At the HSE06 level, monoclinic AlLu2ScO6 (C2/m) shows a mean distance d_avg of the 5 nearest atoms from the Lu site of 2.244 angstrom.